| Formula | Symmetry | Method | N(E) within ~0.2 eV of EF [states/eV per atom] | Fermi-surface average of vF [10⁵ m/s] | Drude plasma energy ħω_p averaged over directions [eV] | ρ × λ (directional average) [10⁻¹⁶ Ω m²] |
|---|---|---|---|---|---|---|
| PtPd | Pmmn | DFT-PBEsol | 1.931 | 2.739 | 6.991 | 4.521 |